Am₃CmV₄O₁₆ (C222) / r²SCAN / Cm magnetic moment: 6.44 μ_B